{"compound": "gaseous Fe(dmbd)(CO)2⁺", "system": "doublet, cation of: dicarbonyl(2,3-dimethylbutadiene)iron", "method": "ωB97X-D3(BJ)", "remark": "a ground state's spin is unsure", "q_Hirshfeld(Fe) [e]": 0.16, "Hirshfeld charge on the 2,3-dimethylbutadiene ligand [e]": 0.57, "net charge on each carbonyl ligand from Hirshfeld population analysis [e]": 0.13, "Hirshfeld spin density on Fe": 1.10, "Hirshfeld spin population on the 2,3-dimethylbutadiene ligand": -0.04, "Hirshfeld spin per CO": -0.03}
{"compound": "gaseous FeOF⁻", "system": "quintet, anion of: fluorooxoiron", "method": "ωB97X-D3(BJ)", "q_Hirshfeld(Fe) [e]": 0.13, "q_Hirshfeld(O) [e]": -0.68, "q_Hirshfeld(F) [e]": -0.45, "Hirshfeld spin density on Fe": 3.61, "Hirshfeld spin density on O": 0.31, "Hirshfeld spin density on F": 0.08}
{"compound": "gaseous FeH(CO)⁻", "system": "triplet, anion of: carbonylhydridoiron", "method": "ωB97X-D3(BJ)", "q_Hirshfeld(Fe) [e]": -0.24, "q_Hirshfeld(H) [e]": -0.27, "carbonyl ligand Hirshfeld charge q(CO) [e]": -0.49, "Hirshfeld spin density on Fe": 2.62, "Hirshfeld spin density on H": -0.01, "Hirshfeld Nα − Nβ for the carbonyl ligand": -0.61}
{"compound": "gaseous FeCpH(CO)2⁺", "system": "doublet, cation of: dicarbonyl(cyclopentadienyl)hydridoiron", "method": "ωB97X-D3(BJ)", "q_Hirshfeld(Fe) [e]": 0.15, "Hirshfeld partial charge on the cyclopentadienyl (Cp) ligand [e]": 0.46, "net Hirshfeld charge on the single-atom hydrogen ligand of the central iron [e]": 0.02, "net charge on each carbonyl ligand from Hirshfeld population analysis [e]": 0.18, "Hirshfeld spin density on Fe": 0.94, "Cp spin population (Hirshfeld)": 0.02}